{"formula": "NaLiCdO2", "sg": "C2/m", "case": "+2.25% biaxial strain in the (001) plane, other dimensions held", "xc": "hybrid DFT (HSE06)", "calculated smallest direct gap [eV]": 2.376, "mean in-plane stress, positive in tension [GPa]": 3.583}
{"formula": "InGaAsBi", "sg": "P3m1", "xc": "AM05", "remark": "without LO-TO splitting", "highest zone-center phonon frequency [cm-1]": 235}
{"formula": "VTa5Pt2", "sg": "P-4m2", "xc": "DFT-PBEsol", "volume [Å³/atom]": 16}
{"formula": "ordered Hf0.5Zr0.5PtS3Se", "sg": "Cm", "xc": "r²SCAN+D3(BJ)", "remark": "doubtful", "mean electron effective mass [m_e]": 0.61}
{"formula": "InGaS2", "sg": "P21/m", "case": "+0.8% biaxial strain in the (010) plane", "xc": "r²SCANh", "calculated smallest direct gap [eV]": 2.083}
{"formula": "Mg2SSe", "sg": "R-3m", "case": "at 5 GPa", "xc": "DFT (r2SCAN)", "volume [Å³/atom]": 18}
{"formula": "ZrRhNiCu", "sg": "Pmmm", "case": "+4.5% uniaxial strain along [001], other dimensions held", "xc": "SG4", "density of states within about 0.2 eV of the Fermi level [states/eV per atom]": 0.240, "mean Fermi velocity [10⁵ m/s]": 3.439, "energy relative to the unstrained cell [meV/atom]": 21.00, "uniaxial stress, positive in tension [GPa]": 10.68}
{"formula": "InB4NAs4", "sg": "R3m", "xc": "DFT (LDA)", "formation energy [eV/atom]": -0.1}